Computed values

Zn3Zr (#194) by LDA (remark: doubtful: it includes the strain energy of another functional's geometry) -> E_form -0.31 eV per atom
Al8LaMg3 (#156) by HSE06 -> E_form -0.16 eV per atom
Al2CrIr (#225) by HSE06 (remark: doubtful: it includes the strain energy of another functional's geometry) -> E_form -0.75 eV per atom
CdHg6Se4Te8Zn5 (#42) by PET-MAD-S 1.6 (machine-learned potential) -> E_form -0.44 eV per atom
Ba4Ca2GeSnTe8 (#12) by r²SCAN -> E_form -1.51 eV per atom
Co6Cr2Ge3Mn (#12) by GGA-PBEsol -> E_form -0.12 eV per atom
Mg5Ta2Zr2 (#71) by HSE06 -> E_form 0.11 eV per atom
MoRhPt (I4mm) by HSE06 (remark: doubtful: it includes the strain energy of another functional's geometry) -> E_form -0.30 eV per atom
In4Ga4N7As (Pm) by r²SCAN -> E_form -0.16 eV per atom
BiSb2ScSe6 (#8), free-standing 2D crystal, 1 layer thick by r2SCAN+rVV10 (remark: doubtful: it includes the strain energy of another functional's geometry) -> E_form -0.67 eV per atom
CuGa4Ir3Sr2 (#115) by PET-MAD-S 1.6 (machine-learned potential) -> E_form -0.56 eV per atom
TaTi (#123) by r²SCAN -> E_form 0.08 eV per atom
FeNb3Ta2 (#8) by r2SCAN+rVV10 (remark: doubtful: it includes the strain energy of another functional's geometry) -> E_form 0.05 eV per atom
Ga4V2Zr (#139) by r²SCAN -> E_form -0.47 eV per atom
Ba2LaRh (#129) by GGA-PBEsol -> E_form -0.29 eV per atom
As2Ba3Bi (#189) by HSE06 -> E_form -1.16 eV per atom
Cu5Sc (#216) by PET-OMat-S (machine-learned potential) -> E_form -0.16 eV per atom
CoNi3Ag2Al6 (I4mm) by MACE-MPA-0 (machine-learned potential) -> E_form -0.44 eV per atom
Ni5Pd (#187) by vdW-DF-C09 (remark: doubtful: it includes the strain energy of another functional's geometry) -> E_form 0.10 eV per atom
Ge3O8Zr (#3) by HSE06 -> E_form -2.08 eV per atom
Al3PAsSb (C222) by HSE06 -> E_form -0.50 eV per atom
Al8RhY2 (#123) by PET-OMat-S (machine-learned potential) -> E_form -0.55 eV per atom
Ag2Au2La (#139) by r2SCAN+SOC -> E_form -0.49 eV per atom
PRuSe (#14) by r²SCAN -> E_form -0.54 eV per atom